Q: What does PBEsol give for Al1 Hf1 Ta1 in P63/mmc, no. 194 (remark: without LO-TO splitting)?
A: The ω_max(Γ) is 343 cm⁻¹.

Q: What does MS-B86bl give for Co1 Ni2 Zn1 in P4/mmm, no. 123 (remark: doubtful: it relaxed to a cell whose proportions differ from the given one's by over 8%)?
A: The DOS near E_F (about ±0.2 eV) is 0.791 states/eV per atom, the Fermi-surface average of v_F is 2.783 10⁵ m/s, the spin polarisation of the electronic states near the Fermi level is -66.77 % and the maximum spin magnetic moment on a single atom is 1.970 Bohr magnetons.

Q: What does PBEsol give for Al2 As3 N3 P2 in Cm, no. 8?
A: The theoretical band-gap energy is 0.00 eV.

Task: estimate the PBEsol result for RuPtAgAl in F-43m.
Answer: cell volume per atom 14.9 Å3/atom

Q: What does r²SCANh give for ordered In0.6Ga0.4N in I-4m2, no. 119?
A: The theoretical E_g^dir is 1.017 eV.

Q: What does PBEsol give for Cu3 O4 Sn1 in Pc, no. 7?
A: The heat of formation is -0.75 eV per atom.

Task: estimate the MACE-MPA-0 (machine-learned potential) result for Zn2Ge2As3P in C2 (remark: without LO-TO splitting).
Answer: ω_max(Γ) 332 cm⁻¹

Q: What does MS-PBEl give for Au1 Ru1 Ti4 in P4/mmm, no. 123?
A: The cell volume per atom is 16.2 Å3/atom.